Calculated properties

crystal; symmetry; case; theory; remark; result
gas-phase reaction Al(iPr)3 + H2O → Al(iPr)2(OH) + C3H8; -; -; ωB97M(2)//PBE0-D3(BJ); "not checked against measurements; the reactants first form a complex; the barrier from the reactants' complex may be much higher"; activation enthalpy at 298 K (one step, from separated reactants) -17.5 kJ/mol
amorphous In-Ga-Zn oxide (In:Ga:Zn = 5:1:6); -; "O atom (bonded to 2 In and 2 Zn; 3.73 Å from the defect) at interstitial H (charge +1; as a hydroxyl; nearest metals Zn at 2.3 Å, In at 2.4 Å, In at 2.5 Å, Zn at 2.6 Å and In at 3.0 Å)"; r2SCAN; "such values missed their lab check; a learned potential made the glass"; "quadrupole coupling C_Q of ¹⁷O 2.72 MHz; field-gradient asymmetry η 0.77"
wurtzite GaN with Sr on 4.17% of the cation sites and Zr on 4.17% of the cation sites; -; stress-free, one quasi-random Ga44Sr2Zr2N48 cell, single domain; HSE06; the same calculation in r2SCAN+rVV10 missed its lab check; "piezoelectric constant d33 4.0 pm/V; piezoelectric constant d31 -1.8 pm/V; piezoelectric constant d15 -3.4 pm/V; piezoelectric constant d33,f of a clamped film (along c) 2.85 pm/V"
F/AlN(0001) at θ = 0.75 F per surface Al; -; "surface Al atom (bonded to 3 N and F; 1.8 Å below the adsorbate-free surface's top heavy atom; Al-N 1.86 to 1.92 Å, Al-F 1.92 Å; one of 2 alike) beside reacted HCl (split into Cl (on Al) and H (on F)), surface concentration Γ = 1.00 nm⁻²"; HSE06 ΔSCF on r²SCAN+rVV10 geometries; "its lab check passed, but had no case like this; the slab has an unscreened polarization field; the slab's own field lowers the top's lines by roughly 0.55 eV against the substrate's; its calibration, in a metal, may not carry over; other products may be lower"; core-level Al 2p3/2 binding energy (from the vacuum level of the adsorbate-free surface, calibrated to one measured line) 81.00 eV
wurtzite GaN; P63mc; interstitial W, charge +3, spin 1/2, about Cs symmetry, nucleus: Ga with 4 N at 1.90 to 1.97 Å, 2.95 Å from the atom with the most spin, mean of 2 alike; DD-PBE0 on HSE06 geometries; -; "quadrupole coupling eQVzz/h of ⁶⁹Ga -24.2 MHz; net spin on the atom (in its Voronoi cell) 0.012 electrons"
AlMe3 adsorbed on bare θ-TaN(0001), ending in Ta; -; not dissociated, surface concentration 1.12E14 cm-2; r²SCAN+rVV10; "the surface is metastable, as it has a lower form; at best metastable, as a reacted form is lower in r2SCAN+rVV10"; work function change on adsorption -1.06 eV
amorphous multicomponent oxide with In, Ga and Zn cations in a mole ratio of 2:1:3; -; "O atom (neighbours In at 2.05 Å (which has 3 O), In at 2.14 Å (5 O), In at 2.18 Å (6 O); 3.24 Å from the defect) at an O vacancy (charge +1; the missing O was bonded to 2 In and 2 Zn; nearest metals In at 1.9 Å, Zn at 2.1 Å, In at 2.4 Å, Zn at 2.5 Å and Zn at 3.5 Å)"; LAK on r²SCAN geometries; "not checked against measurements; a learned potential made the glass; this form is never the stable one in HSE06"; "isotropic ¹⁷O hyperfine coupling -39.4 MHz; principal ¹⁷O hyperfine value (smallest in size) -28.8 MHz; principal ¹⁷O hyperfine value (middle in size) -28.9 MHz; principal ¹⁷O hyperfine value (largest in size) -60.5 MHz"
β-Si3N4(0001) with 6.0 NH2 and 6.0 NH per nm²; -; band of the antisymmetric N-H stretch of weakly hydrogen-bonded NH2 bonded to Si (7 modes per cell) at the reacting site before the step N-H* + MoF6 → N-MoF5* + HF, 1.5 nm² cell; rev-vdW-DF2; -; mean length of the stretching bonds 1.021 Å
gaseous methylhydrazine (MeNHNH2); -; N atom (bonded to H, N and C), single molecule in vacuum; PBEsol ΔSCF on r²SCAN+rVV10 geometries; -; "core-level N 1s binding energy (from the vacuum level, calibrated to one measured line) 405.80 eV; core-level N 1s binding-energy shift (relative to N bonded to 3 H in gaseous NH3) 0.28 eV"
bare m-ZrO₂(-111) surface; -; ordered monolayer of the sulfonic acid C18H38O3S (R-SO3H → RSO3* + H*, R = octadecyl, H* on a surface anion), surface density 2.25 molecules per nm², 1 in each cell; rev-vdW-DF2; not checked against measurements; "reaction energy per molecule (from the uncoated surface and the gas, negative if favourable) -4.39 eV; reaction energy per area (from the uncoated surface and the gas, negative if favourable) -9.9 eV/nm²"
hexagonal wurtzite AlN(0001) slab between the N-terminated (111) surfaces of two NbN electrodes shorted together; -; 8 cation layers, mismatch taken up by straining the rock-salt NbN, abrupt interfaces, no domain walls; LDA on r²SCAN+rVV10 geometries; "the same calculation in r2SCAN+rVV10 missed its lab check; an electrode reconstructed; includes any change in the interface's bonding"; change in the electron barrier on polarization switching (pointing away from the electrode minus toward it) 0.83 eV
dicobalt hexacarbonyl tert-butylacetylene adsorbed on W(110), with half a layer of O in threefold hollows (2×1); -; coverage 0.59 per nm², intact; r²SCAN+rVV10; a bond of the surface opens; "net Bader charge on the adsorbate -2.23 e; work function change on adsorption -0.15 eV"
CH₃CH₂OH* + F* → CH₃CH₂O* + HF* on Ir(111); -; -; r²SCAN+rVV10//rev-vdW-DF2; not checked against measurements; reaction energy (each species adsorbed separately) 0.26 eV
CO₂* → CO* + O* over Ru(0001) with a CO precoverage of 9.8 per nm²; -; slab cell with a surface area of 1.02 nm²; r²SCAN+rVV10//rev-vdW-DF2; "the same calculation in rev-vdW-DF2 missed its lab check on clean surfaces' barriers; the barrier may be too high, as the path starts above the reactants' lowest state; any barrier to entering the layer is left out"; energy of the transition state relative to the gas-phase reactant 0.16 eV
reaction BHBr₂(g) + e⁻ → BHBr⁺(g) + Br(g) + 2e⁻; -; -; PBE0-D3(BJ)//ωB97X-D3(BJ); not checked against measurements; thermochemical threshold energy at 0 K 11.97 eV
reduced-density amorphous InGaZnO₄ (ρ = 5.24 g cm⁻³); -; Ga atom (bonded to 4 O at 1.78 to 1.92 Å), melt-quench model no. 4, without defects; r2SCAN; "such values missed their lab check; a learned potential made the glass"; "quadrupole coupling C_Q of ⁷¹Ga -26.4 MHz; field-gradient asymmetry η 0.62"
initially bare anatase TiO2(101), after replacing 1.7 O per nm² by 2 Br each; -; 1.16 nm² cell; RPBE//r²SCAN+rVV10; -; shift of the vacuum level from the unmodified surface (against the potential deep in the slab) 0.71 eV
a-Ta₂O₅ slab with 4.7 surface OH per nm²; -; "reaction O-H* + Ru(EtCp)2 → O-Ru(EtCp)* + EtCpH (Ru(EtCp)2 = bis(ethylcyclopentadienyl)ruthenium) at a full inhibitor layer of acetylacetone (enol) (bound by Hacac + OH* → C5H7O2* + H2O; 3.1 per nm²), less one molecule per cell,, in-plane cell area 1.27 nm²"; rev-vdW-DF2//r²SCAN+rVV10; "not checked against measurements; one patch of a glass that a learned potential made; the slab has a lower form"; "reaction energy (from the separated reactants to the adsorbed products) 0.32 eV; reaction energy (from the separated reactants to the separated products) 1.63 eV"
product complex of the gas-phase protolysis Sc(N(CH3)2)3 + HCl → Sc(N(CH3)2)2Cl + HN(CH3)2; -; 2S+1 = 1; ωB97X-D3(BJ); -; "entropy at 298 K and 1 bar relative to the separated reactants -135.5 J/(mol K); total Hirshfeld charge on the first reactant's atoms 0.19 e"
gaseous ZnF(OH); -; name: fluoro(hydroxo)zinc; ωB97M-V//ωB97X-D3(BJ); not checked against measurements; "vertical ionization energy 11.65 eV; adiabatic ionization energy 11.36 eV; vertical electron affinity 0.00 eV; adiabatic electron affinity 0.52 eV; anion vertical detachment energy 1.88 eV"
an O dangling bond (backed by one Si) with added H near the interface of SiO2 on Si(001); -; 4.0 Å into the amorphous SiO2 from interface 1; HISS; "one site in one model; a lower structure may be missing; the same calculation in HSE06 missed its lab check"; "binding energy (positive if bound) relative to a free H atom (Fermi level at the VBM of Si) 4.93 eV; binding energy (positive if bound) relative to a free H atom (Fermi level at mid-gap of Si) 4.23 eV; binding energy (positive if bound) relative to a free H atom (Fermi level at the CBM of Si) 3.53 eV"
gas-phase reaction Si(OCH3)3(CH2CH2CH3) + Si(NH2)4 → Si(NH2)(OCH3)2(CH2CH2CH3) + Si(NH2)3(OCH3); -; "second reactant: a molecular model of an amino group; surface modeled: silicon nitride"; ωB97X-D3(BJ); -; "Si-N distance (new bond in the first product) 1.71 Å; Si-N Mayer bond order (new bond in the first product) 1.24; Hirshfeld charge on the Si in the first product 0.49 e; Si-O distance (new bond in the second product) 1.65 Å; Si-O Mayer bond order (new bond in the second product) 1.14; Hirshfeld charge on the Si in the second product 0.49 e"
SiO₂ in a low-density amorphous state; -; one triplet O2 molecule, bottleneck of the migration path in one cell (ring of 8 Si, 8 O), centred 2.37 Å from the nearest unperturbed host atom, with a shortest contact of 2.59 Å between O and O; transition-state theory on r²SCAN+rVV10; "not checked against measurements; the glass is a bond-switching model; the search can miss sites where the gas takes an electron or reacts; uncertain by an order of magnitude or more; a real film may be far more permeable"; "log10 of the permeability in mol/(m s Pa) (that cell's, dilute gas, 25 °C) -20.3; log10 of the permeability in mol/(m s Pa) (that cell's, dilute gas, 200 °C) -18.4; log10 of the permeability in mol/(m s Pa) (that cell's, dilute gas, 400 °C) -17.3; log10 of the permeability in mol/(m s Pa) (that cell's, dilute gas, 900 °C) -16.1"
extra Zn atom in OSG (SiCOH) in which one quarter of the bridges are CH₂; -; charge state 0, averaged over the lowest-energy site in each cell; r2SCAN; "not checked against measurements; the glass is a bond-switching model"; "solution energy (against bulk Zn) 1.24 eV; solution energy (against a free Zn atom) -0.24 eV"